First-principles data

Q: What does r²SCAN+SOC give for Mo incorporated on the Ta sublattice (Mo_Ta) in orthorhombic Ta2O5 (tantalum pentoxide) (No. 65) (25% Mo)?
A: The calculated widest gap near the Fermi level is 1.225 eV and the calculated gap between filled and empty levels is 0.000 eV.
Experiment gives undoped Ta2O5 (phase not stated) a band gap of 4.1 eV (approximate value).

Q: What does LDA give for MnFe4 (Fmmm) (remark: doubtful: it includes the strain energy of another functional's geometry)?
A: The formation energy is 0.0 eV per atom.

Task: estimate the PBEsol result for a (100)-oriented orthorhombic La5FeAg2 surface (No. 55) (9.1 Å film).
Answer: mean distance to the nearest neighbour 2.772 Å, distance between the film's outermost nuclei 7.537 Å and shortest distance between two atoms 2.337 Å

Task: estimate the PET-OMat-S (machine-learned potential) result for a neutral K vacancy (V_K) in cubic K3TeH (No. 221) (40-atom cell, from the pure elements).
Answer: formation energy 1.0 eV